* GaIn3O6 (#148): hybrid DFT (HSE06) volume 12.2 Å³/atom
* BiCsF6 (#148), (11-20) surface: r2SCAN+rVV10 semilocal electron affinity 6.21 eV, semilocal ionisation energy 10.14 eV
* Ta8Zn (#139): DFT (r2SCAN) density 15.82 g/cm³, energy above competing phases 51 meV/atom, cohesive energy 7.22 eV/atom, states at Fermi level 0.89 per eV per atom
* O3SiSr (#19), (001) surface: HSE06, as a correction to r2SCAN ionisation energy by HSE06 6.81 eV, electron affinity by HSE06 0.33 eV
* Ag3Se8Sn4 (#12): r2SCAN+rVV10 bulk modulus 59 GPa
* Cu3Sr3Zn (#44): DFT (r2SCAN) volume 26.5 Å³/atom
* Bi5NbO15TiW (#9): hybrid DFT (HSE06) calculated band gap 3.25 eV
* Ni3RhSi8 (#221), (110) surface, without spin polarization: DFT (r2SCAN) surface energy 1.36 J/m2
* Cr3MoO28P8Zn4 (#1): r2SCAN+U (remark: the magnetic order is undecided) net moment 0.18 μB/atom
* GeNb2O6 (#15): evGW0 calculated band gap 3.63 eV
* Ti4FeNi (F-43m): DFT (r2SCAN) volume 15.0 Å³/atom
* (NO2)8Pt(AsF6)7F6 (P-1): r2SCAN+rVV10 density 3.44 g/cm³, energy above competing phases 0 meV/atom, cohesive energy 3.55 eV/atom